Calculated properties

a-AlYSiOx (Al:Y:Si = 58:29:13)
functional: r2SCAN+rVV10
remark: a learned potential made the glass
density: 3.673 g/cm^3
elastic modulus (E): 122 GPa
mean cationic coordination number ⟨CN⟩: 4.99
bond length (mean): 1.979 Å
formation energy: -3.38 eV atom⁻¹

a-Ge–Se–S (22 at.% Ge, 66 at.% Se and 12 at.% S)
functional: r2SCAN+rVV10
remark: a learned potential made the glass
density: 3.937 g/cm^3
elastic modulus (E): 13.4 GPa
mean number of nearest neighbours: 2.44
bond length (mean): 2.346 Å
formation energy: -0.127 eV atom⁻¹

amorphous Al50Mg33La12Si5 oxide
functional: a learned potential
density: 3.461 g/cm^3
atomic number density: 80.16 atoms/nm³
mean cationic coordination number: 4.753

a-Ge–Si–Se–S (15 at.% Ge, 24 at.% Si, 51 at.% Se and 10 at.% S)
functional: r2SCAN+rVV10
remark: a learned potential made the glass
density: 3.478 g/cm^3
elastic modulus (E): 15.6 GPa
mean number of nearest neighbours: 2.75
bond length (mean): 2.339 Å
formation energy: -0.350 eV atom⁻¹

a-SnAlWOx (Sn:Al:W = 59:22:19)
functional: r2SCAN+rVV10
remark: a learned potential made the glass
density: 6.030 g/cm^3
elastic modulus (E): 107 GPa
mean cationic coordination number ⟨CN⟩: 5.47
bond length (mean): 1.976 Å
formation energy: -2.10 eV atom⁻¹

amorphous In85Si15 oxide
functional: r2SCAN+rVV10
remark: a learned potential made the glass
density: 6.212 g/cm^3
elastic modulus (E): 105 GPa
mean cationic coordination number ⟨CN⟩: 5.42
bond length (mean): 2.102 Å
formation energy: -1.99 eV atom⁻¹

amorphous hafnium yttrium titanium oxide (Y/(Hf+Y+Ti) = 0.11, Ti/(Hf+Y+Ti) = 0.09)
functional: r2SCAN+rVV10
remark: a learned potential made the glass
density: 8.554 g/cm^3
elastic modulus (E): 126 GPa
mean cationic coordination number ⟨CN⟩: 6.34
bond length (mean): 2.114 Å
formation energy: -3.70 eV atom⁻¹

a-BSiZrOx (B:Si:Zr = 45:30:25)
functional: r2SCAN+rVV10
remark: a learned potential made the glass
density: 2.952 g/cm^3
elastic modulus (E): 59.0 GPa
mean cationic coordination number ⟨CN⟩: 4.07
bond length (mean): 1.713 Å
formation energy: -2.93 eV atom⁻¹

amorphous titanium tellurium oxide (Ti0.45Te0.55O2)
functional: r2SCAN+rVV10
remark: a learned potential made the glass
density: 4.894 g/cm^3
elastic modulus (E): 63.8 GPa
mean cationic coordination number ⟨CN⟩: 4.63
bond length (mean): 1.931 Å
formation energy: -2.08 eV atom⁻¹

amorphous Hf89Zr11 oxide
functional: r2SCAN+rVV10
remark: a learned potential made the glass
density: 9.023 g/cm^3
elastic modulus (E): 149 GPa
mean cationic coordination number ⟨CN⟩: 6.46
bond length (mean): 2.111 Å
formation energy: -3.71 eV atom⁻¹

amorphous As27Ge19Te40Se14
functional: r2SCAN+rVV10
remark: a learned potential made the glass
density: 5.018 g/cm^3
elastic modulus (E): 20.7 GPa
mean number of nearest neighbours: 2.70
bond length (mean): 2.572 Å
formation energy: 0.0331 eV atom⁻¹

Ni–Mo–W metallic glass (50 at.% Ni, 32 at.% Mo and 18 at.% W)
functional: r²SCAN
remark: a learned potential made the glass
density: 11.66 g/cm^3
mean number of nearest neighbours: 12.4
bond length (mean): 2.666 Å
formation energy: 0.181 eV atom⁻¹

amorphous Si50B32Y18 oxynitride with 47% N
functional: r2SCAN+rVV10
remark: a learned potential made the glass
density: 3.063 g/cm^3
elastic modulus (E): 110 GPa
mean cationic coordination number ⟨CN⟩: 4.04
bond length (mean): 1.808 Å
formation energy: -2.10 eV atom⁻¹

a-LuHfZrOx (Lu:Hf:Zr = 50:31:19)
functional: r2SCAN+rVV10
remark: a learned potential made the glass
density: 8.652 g/cm^3
elastic modulus (E): 134 GPa
mean cationic coordination number ⟨CN⟩: 6.23
bond length (mean): 2.178 Å
formation energy: -3.75 eV atom⁻¹

Ni–Co–P metallic glass (69 at.% Ni, 25 at.% Co and 6 at.% P)
functional: r²SCAN
remark: a learned potential made the glass
density: 8.725 g/cm^3
mean number of nearest neighbours: 12.1
bond length (mean): 2.468 Å
formation energy: 0.0412 eV atom⁻¹

amorphous Mg50Si36Sr14 oxide
functional: a learned potential
density: 3.076 g/cm^3
atomic number density: 77.66 atoms/nm³
mean cationic coordination number: 4.878

a-La-Y-O-N (cation ratio La:Y = 79:21, N/(N+O) = 0.25)
functional: r2SCAN+rVV10
remark: a learned potential made the glass
density: 5.840 g/cm^3
elastic modulus (E): 70.2 GPa
mean cationic coordination number ⟨CN⟩: 5.58
bond length (mean): 2.421 Å
formation energy: -3.03 eV atom⁻¹

amorphous Si62Zr22Ca16 oxide
functional: r2SCAN+rVV10
remark: a learned potential made the glass
density: 2.998 g/cm^3
elastic modulus (E): 68.2 GPa
mean cationic coordination number ⟨CN⟩: 4.72
bond length (mean): 1.908 Å
formation energy: -3.17 eV atom⁻¹

a-Ge–Se–S (47 at.% Ge, 25 at.% Se and 28 at.% S)
functional: r2SCAN+rVV10
remark: a learned potential made the glass
density: 4.088 g/cm^3
elastic modulus (E): 28.3 GPa
mean number of nearest neighbours: 2.91
bond length (mean): 2.405 Å
formation energy: -0.163 eV atom⁻¹

a-Si-Al-O-N (cation ratio Si:Al = 81:19, N/(N+O) = 0.3)
functional: r2SCAN+rVV10
remark: a learned potential made the glass
density: 2.639 g/cm^3
elastic modulus (E): 129 GPa
mean cationic coordination number ⟨CN⟩: 4.03
bond length (mean): 1.697 Å
formation energy: -2.34 eV atom⁻¹

a-Si-O-N (N/(N+O) = 0.18)
functional: r2SCAN+rVV10
remark: a learned potential made the glass
density: 2.419 g/cm^3
elastic modulus (E): 97.5 GPa
mean cationic coordination number ⟨CN⟩: 3.98
bond length (mean): 1.648 Å
formation energy: -2.54 eV atom⁻¹

a-Hf-La-O-N (cation ratio Hf:La = 70:30, N/(N+O) = 0.5)
functional: r2SCAN+rVV10
remark: a learned potential made the glass
density: 8.719 g/cm^3
elastic modulus (E): 127 GPa
mean cationic coordination number ⟨CN⟩: 5.93
bond length (mean): 2.270 Å
formation energy: -2.68 eV atom⁻¹

amorphous Fe70P20Ni10
functional: r²SCAN
remark: a learned potential made the glass
density: 7.236 g/cm^3
mean number of nearest neighbours: 12.2
bond length (mean): 2.557 Å
formation energy: -0.122 eV atom⁻¹

a-(In0.77Ga0.23)2O3
functional: r2SCAN+rVV10
remark: a learned potential made the glass
density: 6.605 g/cm^3
elastic modulus (E): 107 GPa
mean cationic coordination number ⟨CN⟩: 5.45
bond length (mean): 2.113 Å
formation energy: -1.83 eV atom⁻¹

a-SiMgAlOx (Si:Mg:Al = 39:34:27)
functional: r2SCAN+rVV10
remark: a learned potential made the glass
density: 2.862 g/cm^3
elastic modulus (E): 110 GPa
mean cationic coordination number ⟨CN⟩: 4.43
bond length (mean): 1.827 Å
formation energy: -3.05 eV atom⁻¹

a-Ga–Ge–As–Se (16 at.% Ga, 23 at.% Ge, 22 at.% As and 39 at.% Se)
functional: r2SCAN+rVV10
remark: a learned potential made the glass
density: 4.787 g/cm^3
elastic modulus (E): 33.9 GPa
mean number of nearest neighbours: 3.16
bond length (mean): 2.459 Å
formation energy: -0.230 eV atom⁻¹

a-AlTiLaOx (Al:Ti:La = 59:32:9)
functional: r2SCAN+rVV10
remark: a learned potential made the glass
density: 3.837 g/cm^3
elastic modulus (E): 127 GPa
mean cationic coordination number ⟨CN⟩: 5.19
bond length (mean): 1.958 Å
formation energy: -3.31 eV atom⁻¹

a-Ge–Sb–Te–Se (41 at.% Ge, 28 at.% Sb, 15 at.% Te and 16 at.% Se)
functional: r2SCAN+rVV10
remark: a learned potential made the glass
density: 5.484 g/cm^3
elastic modulus (E): 34.8 GPa
mean number of nearest neighbours: 3.16
bond length (mean): 2.640 Å
formation energy: 0.0424 eV atom⁻¹

a-GeTiTaLaOx (Ge:Ti:Ta:La = 44:32:14:10)
functional: r2SCAN+rVV10
remark: a learned potential made the glass
density: 4.788 g/cm^3
elastic modulus (E): 73.8 GPa
mean cationic coordination number ⟨CN⟩: 5.12
bond length (mean): 1.961 Å
formation energy: -2.62 eV atom⁻¹

a-Sn-In-O (cation ratio Sn:In = 69:31)
functional: r2SCAN+rVV10
remark: a learned potential made the glass
density: 6.667 g/cm^3
elastic modulus (E): 125 GPa
mean cationic coordination number ⟨CN⟩: 5.84
bond length (mean): 2.095 Å
formation energy: -1.76 eV atom⁻¹

a-Si-O-N (N/(N+O) = 0.4)
functional: a learned potential
density: 2.625 g/cm^3
atomic number density: 78.90 atoms/nm³
mean cationic coordination number: 3.998

a-Ge–As–Te (34 at.% Ge, 26 at.% As and 40 at.% Te)
functional: r2SCAN+rVV10
remark: a learned potential made the glass
density: 5.261 g/cm^3
elastic modulus (E): 26.8 GPa
mean number of nearest neighbours: 2.94
bond length (mean): 2.596 Å
formation energy: 0.0785 eV atom⁻¹